First-principles data

[GGA-PBEsol] NaIO2H2 (Cmcm, #63), using the NaIO2F2 cell parameters: computed electronic band gap = 2.5 eV